{"compound": "aragonite CaCO3", "space_group": "#62", "method": "hybrid DFT (HSE06)", "smallest HSE06 direct gap between the first and second conduction bands near the band edge (up to 5 eV) [eV]": 0.65}
{"compound": "wurtzite-derived Mg2PN3", "method": "hybrid DFT (HSE06)", "smallest HSE06 direct gap between the first and second conduction bands near the band edge (up to 5 eV) [eV]": 0.80}
{"compound": "tetrarooseveltite (BiAsO4)", "method": "hybrid DFT (HSE06)", "smallest HSE06 direct gap between the first and second conduction bands near the band edge (up to 5 eV) [eV]": 0.67}
{"compound": "DyNbO4", "space_group": "I41/a", "method": "hybrid DFT (HSE06)", "remark": "without spin-orbit coupling", "smallest HSE06 direct gap between the first and second conduction bands near the band edge (up to 5 eV) [eV]": 0.00}
{"compound": "zircon-type ScAsO4", "space_group": "I41/amd", "method": "hybrid DFT (HSE06)", "smallest HSE06 direct gap between the first and second conduction bands near the band edge (up to 5 eV) [eV]": 1.12}
{"compound": "Mg2TaN3", "space_group": "Cmc21", "method": "hybrid DFT (HSE06)", "smallest HSE06 direct gap between the first and second conduction bands near the band edge (up to 5 eV) [eV]": 0.74}
{"compound": "InAl2N3", "space_group": "Cmc21", "method": "hybrid DFT (HSE06)", "smallest HSE06 direct gap between the first and second conduction bands near the band edge (up to 5 eV) [eV]": 2.37}
{"compound": "ilmenite-type MgTiO3", "method": "hybrid DFT (HSE06)", "smallest HSE06 direct gap between the first and second conduction bands near the band edge (up to 5 eV) [eV]": 0.02}
{"compound": "Tl2HgSnSe4", "space_group": "#121", "system": "carriers: electrons", "method": "hybrid DFT (HSE06)", "smallest HSE06 direct gap between the first and second conduction bands near the band edge (up to 5 eV) [eV]": 1.31}
{"compound": "In2O3", "space_group": "#62", "method": "hybrid DFT (HSE06)", "smallest HSE06 direct gap between the first and second conduction bands near the band edge (up to 5 eV) [eV]": 1.84}
{"compound": "Pb2MgO5", "space_group": "Cmcm", "method": "hybrid DFT (HSE06)", "smallest HSE06 direct gap between the first and second conduction bands near the band edge (up to 5 eV) [eV]": 2.04}
{"compound": "pre-perovskite PbTiO3", "space_group": "I4/m", "method": "hybrid DFT (HSE06)", "smallest HSE06 direct gap between the first and second conduction bands near the band edge (up to 5 eV) [eV]": 0.20}
{"compound": "Ba5Bi3O", "space_group": "I4/mcm", "method": "hybrid DFT (HSE06)", "remark": "without spin-orbit coupling", "smallest HSE06 direct gap between the first and second conduction bands near the band edge (up to 5 eV) [eV]": 0.01}
{"compound": "MgAl2GeN4", "space_group": "Pc", "method": "hybrid DFT (HSE06)", "smallest HSE06 direct gap between the first and second conduction bands near the band edge (up to 5 eV) [eV]": 1.72}
{"compound": "weberite-type Ho3TaO7", "method": "hybrid DFT (HSE06)", "remark": "without spin-orbit coupling", "smallest HSE06 direct gap between the first and second conduction bands near the band edge (up to 5 eV) [eV]": 0.16}
{"compound": "LaTaO4", "space_group": "P4/nbm", "method": "hybrid DFT (HSE06)", "smallest HSE06 direct gap between the first and second conduction bands near the band edge (up to 5 eV) [eV]": 0.16}
{"compound": "Ba8In8O19", "space_group": "#8", "method": "hybrid DFT (HSE06)", "smallest HSE06 direct gap between the first and second conduction bands near the band edge (up to 5 eV) [eV]": 0.88}
{"compound": "BaMg2O3", "space_group": "#71", "method": "hybrid DFT (HSE06)", "smallest HSE06 direct gap between the first and second conduction bands near the band edge (up to 5 eV) [eV]": 2.21}
{"compound": "RbPrTe4", "space_group": "#125", "system": "carriers: electrons", "method": "hybrid DFT (HSE06)", "remark": "without spin-orbit coupling", "smallest HSE06 direct gap between the first and second conduction bands near the band edge (up to 5 eV) [eV]": 0.25}
{"compound": "clinopyroxene MgGeO3", "method": "hybrid DFT (HSE06)", "smallest HSE06 direct gap between the first and second conduction bands near the band edge (up to 5 eV) [eV]": 2.27}
{"compound": "SrTeO3", "space_group": "#14", "method": "hybrid DFT (HSE06)", "smallest HSE06 direct gap between the first and second conduction bands near the band edge (up to 5 eV) [eV]": 0.10}
{"compound": "double perovskite Sr2InTaO6", "method": "hybrid DFT (HSE06)", "smallest HSE06 direct gap between the first and second conduction bands near the band edge (up to 5 eV) [eV]": 0.04}
{"compound": "thortveitite-type Ca2As2O7", "method": "hybrid DFT (HSE06)", "smallest HSE06 direct gap between the first and second conduction bands near the band edge (up to 5 eV) [eV]": 2.74}
{"compound": "SrTi2O5", "space_group": "Pnma", "method": "hybrid DFT (HSE06)", "smallest HSE06 direct gap between the first and second conduction bands near the band edge (up to 5 eV) [eV]": 0.00}
{"compound": "Cd2In2O5", "space_group": "#160", "method": "hybrid DFT (HSE06)", "smallest HSE06 direct gap between the first and second conduction bands near the band edge (up to 5 eV) [eV]": 1.98}
{"compound": "Sr4In6O13", "space_group": "#45", "method": "hybrid DFT (HSE06)", "smallest HSE06 direct gap between the first and second conduction bands near the band edge (up to 5 eV) [eV]": 1.54}
{"compound": "orthorhombic LaInO3", "space_group": "Pnma", "method": "hybrid DFT (HSE06)", "smallest HSE06 direct gap between the first and second conduction bands near the band edge (up to 5 eV) [eV]": 2.13}
{"compound": "Be2GeSiN4", "space_group": "Pc", "method": "hybrid DFT (HSE06)", "smallest HSE06 direct gap between the first and second conduction bands near the band edge (up to 5 eV) [eV]": 0.35}
{"compound": "Sn6SiO8", "space_group": "#216", "method": "hybrid DFT (HSE06)", "smallest HSE06 direct gap between the first and second conduction bands near the band edge (up to 5 eV) [eV]": 1.15}
{"compound": "rynersonite (CaTa2O6)", "method": "hybrid DFT (HSE06)", "smallest HSE06 direct gap between the first and second conduction bands near the band edge (up to 5 eV) [eV]": 0.10}
{"compound": "Pb6SnO8", "space_group": "#216", "method": "hybrid DFT (HSE06)", "smallest HSE06 direct gap between the first and second conduction bands near the band edge (up to 5 eV) [eV]": 0.81}
{"compound": "BiMg2O2(AsO4)", "space_group": "#63", "method": "hybrid DFT (HSE06)", "smallest HSE06 direct gap between the first and second conduction bands near the band edge (up to 5 eV) [eV]": 0.87}